First-principles data

- sodium monoxide (space group Pn-3m, #224), in the Ag<sub>2</sub>O lattice: PBE+D3 (remark: without LO-TO splitting) highest zone-center phonon 548 cm-1
- Al2SeS (space group P-6m2): PBE+D3(BJ) (remark: without LO-TO splitting) highest zone-center phonon 484 cm-1
- dipalladium silicide (space group Fm-3m, #225): GGA-PBEsol (remark: without LO-TO splitting) highest zone-center phonon 328 cm-1
- CaPbF<sub>4</sub> (space group R-3m, #166): PET-MAD-S 1.6 (machine-learned potential) (remark: without LO-TO splitting) highest zone-center phonon 323 cm-1